DFT results

| crystal | symmetry | system | theory | remark | result |
|---|---|---|---|---|---|
| Co2ZrSi2 | I4/mmm | Mo substituting for Zr, 1 in 5 | PBEsol | - | DOS within ~0.4 eV of EF 0.591 states/eV per atom |
| trigonal SnPtSe₄ | P-3m1 | - | rVV10 | - | DOS within ~0.4 eV of EF 0.237 states/eV per atom |
| A15 V₃Si | Pm-3n | - | r²SCAN | doubtful | DOS within ~0.4 eV of EF 1.095 states/eV per atom |
| tetragonal CoNiSi₄ | I4₁/amd | - | PBEsol | - | DOS within ~0.4 eV of EF 0.181 states/eV per atom |
| trigonal NbWS₂Se₂ | P3m1 | - | GFN1-xTB (tight binding) | - | DOS within ~0.4 eV of EF 0.525 states/eV per atom |
| trigonal VMo₃N₄ | P-3m1 | fluorine-on-nitrogen substitution (F_N) (next to 6 Mo), 25% F-doped, under -1% (0001) epitaxial strain | WC | - | DOS within ~0.4 eV of EF 0.497 states/eV per atom |
| delta′-Ti₂N | - | - | PBEsol | - | DOS within ~0.4 eV of EF 0.469 states/eV per atom |
| orthorhombic ordered Ta₀.₅Nb₀.₅N | Pmma | - | PBEsol | - | DOS within ~0.4 eV of EF 0.182 states/eV per atom |
| V6BiSb3 | R3m | - | r²SCAN | - | DOS within ~0.4 eV of EF 0.764 states/eV per atom |
| orthorhombic ordered Hf₀.₅Zr₁.₅NbZn₃ | Cmm2 | - | PBEsol | - | DOS within ~0.4 eV of EF 0.670 states/eV per atom; ΔH_mix relative to HfZrZn₂ (P4mm) and NbZrZn₂ (P4mm) 0.125 meV/atom |
| hexagonal Hf₅Ga₃ | P6₃/mcm | neutral hafnium-site vacancy (VHf) (15-fold site), 32 atoms per supercell | PBE | doubtful: the average over energy may be far from the value at the Fermi level itself, and can even change the other way | DOS within ~0.4 eV of EF 0.791 states/eV per atom |
| tetragonal CuBi₂ | I4/mcm | silver-on-copper substitution (AgCu), on 1 of 8 sublattice sites | PBE | - | DOS within ~0.4 eV of EF 0.502 states/eV per atom |
| hexagonal TaPbSe₂ | P-6m2 | tungsten-on-tantalum substitution (WTa), doped with 11.1% tungsten | PBE | doubtful | DOS within ~0.4 eV of EF 0.321 states/eV per atom |
| rhombohedral Ni₄AuCuSn₂ | R-3m | cobalt-on-nickel substitution (CoNi) (next to 3 Au, 1 Cu, 6 Ni and 4 Sn), doped with 6.25% cobalt | PBEsol | - | DOS within ~0.4 eV of EF 0.589 states/eV per atom |
| 4Hb-TaSe2 | P63/mmc | - | PBE+D3(BJ) | - | DOS within ~0.4 eV of EF 0.531 states/eV per atom |
| ZrTiN2 | C2/m | Nb substituting for Zr, 25% Nb | PBE | - | DOS within ~0.4 eV of EF 0.402 states/eV per atom |
| monoclinic ordered Ta₀.₅Nb₀.₅Si₂ | P2 | - | PBE | - | DOS within ~0.4 eV of EF 0.310 states/eV per atom |
| trigonal Mo₃Si₅C₈ | P3m1 | - | BLYP | - | DOS within ~0.4 eV of EF 0.409 states/eV per atom |
| hexagonal NbP | P6₃/mmc | oxygen-on-phosphorus substitution (OP), doped with 25% oxygen | LAK | - | DOS within ~0.4 eV of EF 0.423 states/eV per atom |
| CoAgCu | P3m1 | Mn substituting for Co, 25% Mn | PBEsol | not the ground state | DOS within ~0.4 eV of EF 0.792 states/eV per atom; DOS spin polarization near EF -51.57 %; total spin magnetic moment of the cell 8.134 μ_B; largest atomic spin magnetic moment 3.348 μ_B |
| rhombohedral Pt₄Bi₇Sb | R3 | - | PBEsol | - | DOS within ~0.4 eV of EF 0.340 states/eV per atom |
| A15 Nb₃Ge | - | neutral germanium-site vacancy (VGe), 32 atoms per supercell | LDA | doubtful: the average over energy may be far from the value at the Fermi level itself, and can even change the other way | DOS within ~0.4 eV of EF 1.088 states/eV per atom |
| hexagonal NbWSe₄ | P-6m2 | neutral interstitial selenium (Seᵢ), 54 atoms per supercell | PBE+D3(BJ) | - | DOS within ~0.4 eV of EF 0.303 states/eV per atom |
| orthorhombic CoTe₂ | Pnnm | neutral hydrogen in an interstitial position (Hᵢ), 24 atoms per supercell | RPBE | - | DOS within ~0.4 eV of EF 0.734 states/eV per atom |